Computed values

L12 YPt3 (Pm-3m, #221), +1% (001) biaxial strain
functional: PET-OMAD-S (machine-learned potential)
remark: without LO-TO splitting
highest zone-center phonon: 198 cm-1

ordered LiI0.25Br0.75 (Pm-3m, #221)
functional: DFT-LDA
remark: doubtful
electron effective mass: 0.33 m_e

3C-SiC
functional: PBE0
computed smallest direct gap: 6.492 eV
measured: smallest direct gap 6.0 eV (cubic, 300 K)

Pd, -3% (001) biaxial strain
functional: GFN1-xTB (tight binding)
energy relative to the unstrained cell: 0.694 meV/atom
mean in-plane stress, positive in tension: -1.565 GPa